Calculated properties

[scalar-relativistic CCSD(T)] an isolated pair of neutral N and Sn atoms, lowest electronic state found, relative to the separate atoms (remark: not checked against measurements): pair interaction energy at an interatomic distance of 1.6 Å = -0.880 eV
[scalar-relativistic LDA] isolated system of one neutral helium atom and one neutral titanium atom, lowest electronic state found, relative to the separate atoms (remark: not checked against measurements): pair interaction energy at an interatomic distance of 2 Å = -0.055 eV, pair interaction energy at an interatomic distance of 2.2 Å = -0.046 eV, pair interaction energy at an interatomic distance of 2.4 Å = -0.030 eV
[scalar-relativistic ωB97M-V] isolated system of one neutral zirconium atom and one neutral molybdenum atom, lowest electronic state found, relative to the separate atoms (remark: not checked against measurements): pair interaction energy at an interatomic distance of 0.3 Å = 10162.9 eV, pair interaction energy at an interatomic distance of 0.35 Å = 6864.6 eV, pair interaction energy at an interatomic distance of 0.4 Å = 4890.8 eV, pair interaction energy at an interatomic distance of 0.45 Å = 3446.0 eV, pair interaction energy at an interatomic distance of 0.5 Å = 2466.6 eV, pair interaction energy at an interatomic distance of 0.6 Å = 1372.7 eV
[scalar-relativistic MP2] isolated system of one neutral nickel atom and one neutral bromine atom, lowest electronic state found, relative to the separate atoms (remark: not checked against measurements): pair interaction energy at an interatomic distance of 0.4 Å = 2998.4 eV, pair interaction energy at an interatomic distance of 0.45 Å = 2134.7 eV, pair interaction energy at an interatomic distance of 0.5 Å = 1563.1 eV, pair interaction energy at an interatomic distance of 0.6 Å = 867.9 eV, pair interaction energy at an interatomic distance of 0.7 Å = 505.3 eV, pair interaction energy at an interatomic distance of 0.8 Å = 290.8 eV
[scalar-relativistic Hartree-Fock] isolated system of one neutral indium atom and one neutral mercury atom, lowest electronic state found, relative to the separate atoms (remark: not checked against measurements): pair interaction energy at an interatomic distance of 0.9 Å = 522.4 eV, pair interaction energy at an interatomic distance of 1 Å = 335.4 eV, pair interaction energy at an interatomic distance of 1.1 Å = 219.7 eV, pair interaction energy at an interatomic distance of 1.2 Å = 146.1 eV, pair interaction energy at an interatomic distance of 1.3 Å = 95.94 eV, pair interaction energy at an interatomic distance of 1.4 Å = 63.15 eV
[scalar-relativistic Hartree-Fock] isolated system of one neutral carbon atom and one neutral barium atom, lowest electronic state found, relative to the separate atoms (remark: not checked against measurements): pair interaction energy at an interatomic distance of 0.15 Å = 10876.7 eV, pair interaction energy at an interatomic distance of 0.2 Å = 6265.0 eV, pair interaction energy at an interatomic distance of 0.25 Å = 3873.0 eV, pair interaction energy at an interatomic distance of 0.3 Å = 2555.1 eV, pair interaction energy at an interatomic distance of 0.35 Å = 1782.6 eV, pair interaction energy at an interatomic distance of 0.4 Å = 1291.1 eV
[scalar-relativistic CCSD(T)] an isolated pair of neutral Be and Nb atoms, lowest electronic state found, relative to the separate atoms (remark: not checked against measurements): pair interaction energy at an interatomic distance of 0.8 Å = 85.34 eV, pair interaction energy at an interatomic distance of 0.9 Å = 53.00 eV, pair interaction energy at an interatomic distance of 1 Å = 32.84 eV, pair interaction energy at an interatomic distance of 1.1 Å = 20.55 eV, pair interaction energy at an interatomic distance of 1.2 Å = 13.18 eV, pair interaction energy at an interatomic distance of 1.3 Å = 8.817 eV
[scalar-relativistic Hartree-Fock] an isolated pair of neutral Sc and As atoms, lowest electronic state found, relative to the separate atoms (remark: not checked against measurements): pair interaction energy at an interatomic distance of 1.2 Å = 51.06 eV, pair interaction energy at an interatomic distance of 1.3 Å = 34.62 eV, pair interaction energy at an interatomic distance of 1.4 Å = 23.32 eV, pair interaction energy at an interatomic distance of 1.5 Å = 15.80 eV, pair interaction energy at an interatomic distance of 1.6 Å = 10.71 eV, pair interaction energy at an interatomic distance of 1.8 Å = 4.795 eV
[scalar-relativistic PBE0] isolated system of one neutral carbon atom and one neutral neon atom, lowest electronic state found, relative to the separate atoms (remark: not checked against measurements): pair interaction energy at an interatomic distance of 1.3 Å = 3.292 eV, pair interaction energy at an interatomic distance of 1.4 Å = 2.277 eV, pair interaction energy at an interatomic distance of 1.5 Å = 1.575 eV, pair interaction energy at an interatomic distance of 1.6 Å = 1.081 eV, pair interaction energy at an interatomic distance of 1.8 Å = 0.493 eV, pair interaction energy at an interatomic distance of 2 Å = 0.212 eV
[scalar-relativistic LDA] isolated Fe⁰–Fe⁰ atom pair, lowest electronic state found, relative to the separate atoms (remark: not checked against measurements): pair interaction energy at an interatomic distance of 0.25 Å = 7351.1 eV, pair interaction energy at an interatomic distance of 0.3 Å = 4722.2 eV, pair interaction energy at an interatomic distance of 0.35 Å = 3202.7 eV, pair interaction energy at an interatomic distance of 0.4 Å = 2270.1 eV, pair interaction energy at an interatomic distance of 0.45 Å = 1586.6 eV, pair interaction energy at an interatomic distance of 0.5 Å = 1100.7 eV
[scalar-relativistic MP2] isolated system of one neutral potassium atom and one neutral hafnium atom, lowest electronic state found, relative to the separate atoms (remark: not checked against measurements): pair interaction energy at an interatomic distance of 0.45 Å = 2536.8 eV, pair interaction energy at an interatomic distance of 0.5 Å = 1809.5 eV, pair interaction energy at an interatomic distance of 0.6 Å = 989.5 eV, pair interaction energy at an interatomic distance of 0.7 Å = 582.8 eV, pair interaction energy at an interatomic distance of 0.8 Å = 353.8 eV, pair interaction energy at an interatomic distance of 0.9 Å = 219.3 eV
[scalar-relativistic LDA] an isolated pair of neutral C and Xe atoms, lowest electronic state found, relative to the separate atoms (remark: not checked against measurements): pair interaction energy at an interatomic distance of 0.15 Å = 10556.0 eV, pair interaction energy at an interatomic distance of 0.2 Å = 6113.5 eV, pair interaction energy at an interatomic distance of 0.25 Å = 3789.5 eV, pair interaction energy at an interatomic distance of 0.3 Å = 2496.2 eV, pair interaction energy at an interatomic distance of 0.35 Å = 1739.5 eV, pair interaction energy at an interatomic distance of 0.4 Å = 1263.1 eV
[scalar-relativistic r²SCAN] isolated system of one neutral oxygen atom and one neutral indium atom, lowest electronic state found, relative to the separate atoms (remark: not checked against measurements): pair interaction energy at an interatomic distance of 1.1 Å = 36.04 eV, pair interaction energy at an interatomic distance of 1.2 Å = 20.39 eV, pair interaction energy at an interatomic distance of 1.3 Å = 10.33 eV, pair interaction energy at an interatomic distance of 1.4 Å = 4.042 eV, pair interaction energy at an interatomic distance of 1.5 Å = 0.237 eV, pair interaction energy at an interatomic distance of 1.6 Å = -1.951 eV
[scalar-relativistic CCSD(T)] isolated system of one neutral sodium atom and one neutral strontium atom, lowest electronic state found, relative to the separate atoms (remark: not checked against measurements): pair interaction energy at an interatomic distance of 3.5 Å = -0.099 eV
[scalar-relativistic MP2] isolated system of one neutral lithium atom and one neutral manganese atom, lowest electronic state found, relative to the separate atoms (remark: not checked against measurements): pair interaction energy at an interatomic distance of 1.8 Å = 2.167 eV, pair interaction energy at an interatomic distance of 2 Å = 1.363 eV, pair interaction energy at an interatomic distance of 2.2 Å = 0.616 eV, pair interaction energy at an interatomic distance of 2.4 Å = 0.186 eV
[scalar-relativistic ωB97M-V] isolated system of one neutral boron atom and one neutral tungsten atom, lowest electronic state found, relative to the separate atoms (remark: not checked against measurements; lacks spin-orbit coupling, which matters here): pair interaction energy at an interatomic distance of 0.7 Å = 188.1 eV, pair interaction energy at an interatomic distance of 0.8 Å = 110.5 eV, pair interaction energy at an interatomic distance of 0.9 Å = 65.39 eV, pair interaction energy at an interatomic distance of 1 Å = 38.91 eV, pair interaction energy at an interatomic distance of 1.1 Å = 22.82 eV, pair interaction energy at an interatomic distance of 1.2 Å = 12.92 eV
[scalar-relativistic r²SCAN] isolated system of one neutral boron atom and one neutral germanium atom, lowest electronic state found, relative to the separate atoms (remark: not checked against measurements): pair interaction energy at an interatomic distance of 0.1 Å = 11157.8 eV, pair interaction energy at an interatomic distance of 0.125 Å = 7734.4 eV, pair interaction energy at an interatomic distance of 0.15 Å = 5590.4 eV, pair interaction energy at an interatomic distance of 0.2 Å = 3171.8 eV, pair interaction energy at an interatomic distance of 0.25 Å = 1966.7 eV, pair interaction energy at an interatomic distance of 0.3 Å = 1313.4 eV
[scalar-relativistic ωB97M-V] isolated system of one neutral beryllium atom and one neutral lead atom, lowest electronic state found, relative to the separate atoms (remark: not checked against measurements): pair interaction energy at an interatomic distance of 0.45 Å = 757.9 eV, pair interaction energy at an interatomic distance of 0.5 Å = 565.6 eV, pair interaction energy at an interatomic distance of 0.6 Å = 335.6 eV, pair interaction energy at an interatomic distance of 0.7 Å = 203.6 eV
[scalar-relativistic LDA] isolated system of one neutral neon atom and one neutral chromium atom, lowest electronic state found, relative to the separate atoms (remark: not checked against measurements): pair interaction energy at an interatomic distance of 0.9 Å = 68.22 eV, pair interaction energy at an interatomic distance of 1 Å = 45.32 eV, pair interaction energy at an interatomic distance of 1.1 Å = 28.60 eV, pair interaction energy at an interatomic distance of 1.2 Å = 17.79 eV, pair interaction energy at an interatomic distance of 1.3 Å = 11.01 eV, pair interaction energy at an interatomic distance of 1.4 Å = 6.877 eV
[scalar-relativistic Hartree-Fock] isolated system of one neutral chromium atom and one neutral lead atom, lowest electronic state found, relative to the separate atoms (remark: not checked against measurements; lacks spin-orbit coupling, which matters here): pair interaction energy at an interatomic distance of 1 Å = 197.7 eV, pair interaction energy at an interatomic distance of 1.1 Å = 134.3 eV, pair interaction energy at an interatomic distance of 1.2 Å = 91.32 eV, pair interaction energy at an interatomic distance of 1.3 Å = 61.89 eV, pair interaction energy at an interatomic distance of 1.4 Å = 41.76 eV, pair interaction energy at an interatomic distance of 1.5 Å = 28.34 eV
[scalar-relativistic ωB97M-V] an isolated pair of neutral Ne and Te atoms, lowest electronic state found, relative to the separate atoms (remark: not checked against measurements): pair interaction energy at an interatomic distance of 1.8 Å = 3.430 eV, pair interaction energy at an interatomic distance of 2 Å = 2.060 eV, pair interaction energy at an interatomic distance of 2.2 Å = 1.222 eV, pair interaction energy at an interatomic distance of 2.4 Å = 0.619 eV, pair interaction energy at an interatomic distance of 2.6 Å = 0.303 eV, pair interaction energy at an interatomic distance of 2.8 Å = 0.140 eV
[scalar-relativistic CCSD(T)] isolated system of one neutral strontium atom and one neutral technetium atom, lowest electronic state found, relative to the separate atoms (remark: not checked against measurements): pair interaction energy at an interatomic distance of 1.6 Å = 12.05 eV, pair interaction energy at an interatomic distance of 1.8 Å = 4.533 eV
[scalar-relativistic PBE0] isolated system of one neutral ruthenium atom and one neutral cadmium atom, lowest electronic state found, relative to the separate atoms (remark: not checked against measurements): pair interaction energy at an interatomic distance of 1.4 Å = 41.73 eV, pair interaction energy at an interatomic distance of 1.5 Å = 27.81 eV, pair interaction energy at an interatomic distance of 1.6 Å = 18.70 eV, pair interaction energy at an interatomic distance of 1.8 Å = 7.673 eV, pair interaction energy at an interatomic distance of 2 Å = 2.835 eV, pair interaction energy at an interatomic distance of 2.2 Å = 0.851 eV
[scalar-relativistic MP2] isolated system of one neutral argon atom and one neutral rhodium atom, lowest electronic state found, relative to the separate atoms (remark: not checked against measurements; less sure, as one determinant describes the pair poorly): pair interaction energy at an interatomic distance of 2.4 Å = -0.217 eV